DFT results

1. NaLiTaNbO6 (C2, monoclinic), neutral vacancy on the O sublattice (V_O) (site 2 of 3), 30-atom cell, chemical potentials of the pure elements: PBEsol (remark: doubtful: it includes the strain energy of another functional's geometry) defect formation energy 6.05 eV
2. AuGaO2 (P63/mmc, hexagonal), neutral vacancy on the Ga sublattice (V_Ga), 32-atom cell, chemical potentials of the pure elements: PW91 (remark: doubtful: it includes the strain energy of another functional's geometry) defect formation energy 6.59 eV
3. ordered Ge0.375Si0.625 (C2/c, monoclinic), neutral vacancy on the Ge sublattice (V_Ge) (next to 1 Ge and 3 Si), silicon-rich, 32 atoms/cell: PBEsol (remark: doubtful: it includes the strain energy of another functional's geometry) defect formation energy 3.50 eV
4. CeAgZnAs2 (P3m1, trigonal), neutral vacancy on the Ce sublattice (V_Ce), 30-atom cell, chemical potentials of the pure elements: r²SCAN (remark: doubtful: it includes the strain energy of another functional's geometry) defect formation energy 3.54 eV
5. GeBrI (P3m1, trigonal), neutral antisite I on the Ge sublattice (I_Ge), 27-atom cell, chemical potentials of the pure elements: rev-vdW-DF2 (remark: doubtful) defect formation energy 1.84 eV
6. NiPS3, neutral vacancy on the P sublattice (V_P) in a sheet, 30-atom cell, chemical potentials of the pure elements: LDA (remark: doubtful) defect formation energy -0.48 eV
7. Mo4SSeTe6 (P3m1, trigonal), neutral antisite S on the Mo sublattice (S_Mo) (site 4 of 4), 36-atom cell, chemical potentials of the pure elements: r2SCAN+rVV10 defect formation energy 4.51 eV
8. ordered AlP0.5As0.5 (P-4m2, tetragonal), neutral antisite As on the Al sublattice (As_Al), 32-atom cell, chemical potentials of the pure elements: PET-OMAD-S (machine-learned potential) defect formation energy 2.23 eV
9. Cu3Ge (P-6m2, hexagonal), neutral antisite Cu on the Ge sublattice (Cu_Ge), copper-rich, 36 atoms/cell: MACE-MPA-0 (machine-learned potential) defect formation energy -0.28 eV
10. GeSi5N8 (Pm), neutral N vacancy (site 1 of 8), 28-atom cell, from the pure elements: PBEsol defect formation energy 5.38 eV
11. Cd5HgS3Te3 (Pm, monoclinic), neutral vacancy on the Cd sublattice (V_Cd) (site 2 of 5), 24-atom cell, chemical potentials of the pure elements: PET-OMAD-S (machine-learned potential) defect formation energy 2.22 eV
12. MgO (Fm-3m, cubic), neutral F interstitial (F_i), magnesium-rich, 54 atoms/cell: r²SCAN defect formation energy 2.38 eV
13. InGa2Al3N6 (P3m1, trigonal), neutral vacancy on the Al sublattice (V_Al) (site 3 of 3), 36-atom cell, chemical potentials of the pure elements: MACE-MPA-0 (machine-learned potential) defect formation energy 8.22 eV
14. BaCu3Ga4 (P4/mmm, tetragonal), neutral vacancy on the Cu sublattice (V_Cu) (5-fold site), 32-atom cell, chemical potentials of the pure elements: PBEsol (remark: doubtful: it includes the strain energy of another functional's geometry) defect formation energy 0.21 eV
15. NbWAl6 (P4/mmm, tetragonal), neutral antisite Nb on the Al sublattice (Nb_Al) (next to 8 Al, 2 Nb and 2 W), 32-atom cell, chemical potentials of the pure elements: LDA (remark: doubtful: it includes the strain energy of another functional's geometry) defect formation energy 1.07 eV
16. zinc blende InAs, neutral As self-interstitial (As_i), arsenic-rich, 32 atoms/cell: r²SCAN (remark: doubtful: it includes the strain energy of another functional's geometry) defect formation energy 3.03 eV
17. GaAl2N3 (Cm, monoclinic), neutral vacancy on the N sublattice (V_N) (site 1 of 6), 36-atom cell, chemical potentials of the pure elements: PBEsol defect formation energy 4.42 eV
18. Ba2H3NO6 (P-62m, hexagonal), neutral vacancy on the O sublattice (V_O) (3-fold site), 24-atom cell, chemical potentials of the pure elements: MACE-MPA-0 (machine-learned potential) (remark: doubtful) defect formation energy 1.55 eV
19. ZrSiC2 (R3m), neutral Si vacancy, 64-atom cell, from the pure elements: r2SCAN+D3(BJ) defect formation energy 7.06 eV
20. Ge13Si3 (Cm), neutral H interstitial, 32-atom cell, Ge-rich: PBEsol defect formation energy 0.96 eV
21. Si2GeN4 (Imma, orthorhombic), neutral vacancy on the N sublattice (V_N) (next to 2 Ge and 2 Si), 28-atom cell, chemical potentials of the pure elements: PBE+D3(BJ) (remark: doubtful: it includes the strain energy of another functional's geometry) defect formation energy 3.90 eV
22. HfTi2NbN4 (P3m1, trigonal), neutral vacancy on the Nb sublattice (V_Nb), 32-atom cell, chemical potentials of the pure elements: PBE defect formation energy 3.18 eV
23. NbCrN (P4/nmm, tetragonal), neutral H interstitial (H_i), 24-atom cell, chemical potentials of the pure elements: r²SCAN (remark: doubtful: it includes the strain energy of another functional's geometry) defect formation energy 0.37 eV
24. HfSnGe2O8 (Cmm2, orthorhombic), neutral antisite Hf on the Ge sublattice (Hf_Ge) (site 2 of 2), 24-atom cell, chemical potentials of the pure elements: r²SCAN (remark: doubtful) defect formation energy -5.97 eV